{"compound": "monoclinic Hg1 Pb1 Se1 Te1", "space_group": "Cm", "method": "r2SCAN", "lowest zone-center optical phonon frequency (negative if imaginary) [1/cm]": 15.76}
{"compound": "tetragonal Co2 Mn1 Pd1", "space_group": "P4mm", "method": "PBEsol+SOC", "magnetic moment [μB/atom]": 1.9}
{"compound": "Ca2Cu", "space_group": "I4/mmm", "method": "LDA", "formation energy [eV atom⁻¹]": 0.0}
{"compound": "LaCu2Au", "space_group": "P4/mmm", "method": "PET-OMAD-S (machine-learned potential)", "remark": "doubtful: it relaxed to a cell whose proportions differ from the given one's by over 8%", "elastic modulus C11 [GPa]": 107.1, "elastic modulus C12 [GPa]": 92.57, "elastic modulus C13 [GPa]": 52.54, "elastic modulus C33 [GPa]": 84.06, "elastic modulus C44 [GPa]": -12.03}